First-principles data

Compound & Space group & System & Theory & Result \\
\hline
InGa$_3$Al$_2$N$_6$ & No. 115 & Cd incorporated on the In sublattice, site fraction 1/4 & PBEsol & unit-cell edge length a 3.193 Å; c lattice constant 13.75 Å; mean dopant–neighbour distance over the 4 closest atoms 2.190 Å; per-atom volume change ΔV/V$_0$ 0.088 % \\
Pd$_2$GeSi(1 0 0) slab & No. 4 & 14.8-Å-thick slab & PBE & electron work function 4.46 eV \\